First-principles data

Q: What does hybrid DFT (HSE06) give for MgRuIn (space group Pmmm, #47)?
A: The average volume per atom is 20.1 A^3/atom.

Task: estimate the DFT (PBEsol) result for Fe2Ni4MgHgN2 (space group I4/mmm, #139).
Answer: average volume per atom 11.0 A^3/atom

Q: What does DFT (r2SCAN) give for Sc3B4 (space group Immm, #71)?
A: The DOS near EF (about ±0.2 eV) is 0.525 states/eV per atom.

Task: estimate the hybrid DFT (HSE06) result for CsHgBiF6 (space group P312, #149).
Answer: E_form -2.22 eV per atom